Simulation summary

Compound & Case & Method & Remark & Fermi-referenced Ir 4f7/2 XPS binding energy calibrated to a single measured peak [eV] & Ir 4f7/2 binding energy shift relative to the substrate peak [eV] \\
\hline
bare Ir(111) surface & surface Ir atom (bonded to 9 Ir, and to C of the adsorbate; 0.2 Å above the adsorbate-free surface's top heavy atom; one of 2 alike) beside the adsorbed product of the step ZnEt* → Zn* + Et* (earlier: ZnEt2 dissociates at its bond to Et), coverage = 0.98/nm2 & RPBE ΔSCF on r2SCAN+rVV10 geometries & its lab check passed, but had no case like this; the product may have lower forms & 60.49 & -0.32 \\